| Compound | Symmetry | Theory | Remark | Formation enthalpy [eV/atom] |
|---|---|---|---|---|
| ScInTa2O8 | Cm | PBE | doubtful: it includes the strain energy of another functional's geometry | -2.7 |
| Pt10AuAlP2 | Pmmm | PET-MAD-S 1.6 (machine-learned potential) | - | -0.4 |
| sodium hexafluorobismuthate (NaBiF6) | Fm-3m | r2SCAN | - | -2.3 |
| ordered MgSe0.25Te0.75 | P3m1 | PBE | - | -1.0 |
| W2Co3Mo3 | C2 | MACE-MPA-0 (machine-learned potential) | - | 0.2 |
| β-tin(IV) nitride | - | RPBE | doubtful: it includes the strain energy of another functional's geometry | 0.5 |
| Au6SbAsS6 | R3 | PBEsol | - | -0.1 |
| RhSb2Se8 | P-1 | PBEsol | - | -0.2 |